Computed values

RPBE predicts that a (100) film of RuO2 (about 11 Å thick, with S for the outermost O) has a density of states N(E) averaged over approximately E<sub>F</sub> ± 0.2 eV of 0.539 states/eV per atom. PBE predicts that lead substituting for arsenic (Pb<sub>As</sub>) (site 2 of 2) in Nb<sub>3</sub>AsP<sub>2</sub> in No. 44 (16.7% Pb doping) has a density of states N(E) averaged over approximately E<sub>F</sub> ± 0.4 eV of 0.334 states/eV per atom. PBEsol predicts that tellurium substituting for selenium (Te<sub>Se</sub>) in chalcopyrite CuGaSe<sub>2</sub> (substituted fraction x = 1/20) has an a-axis length of 5.588 Å, a unit cell dimension c of 11.12 Å, an avg. dopant–NN distance (4 neighbors) of 2.551 Å and a lattice volume change on a per-atom basis of 1.133 %. PBE+D4 gives a neutral Na vacancy (site 1 of 4) in Na6Cl5I in Cmmm (24-atom cell, from the pure elements) (remark: doubtful: it includes the strain energy of another functional's geometry) a formation enthalpy of 3.94 eV.